Simulation summary

orthorhombic Ag3Cu3Ga2 [Pmmm, no. 47] was studied in PET-OMat-S (machine-learned potential), where its Voigt–Reuss–Hill shear modulus equals 22.50 GPa, its Hill Young's modulus EH equals 62.75 GPa, its νH equals 0.395, its polycrystalline longitudinal elastic wave velocity vl equals 3.791 km s⁻¹, its polycrystalline transverse sound velocity equals 1.582 km s⁻¹ and its elastic Debye temperature θD equals 215.6 K.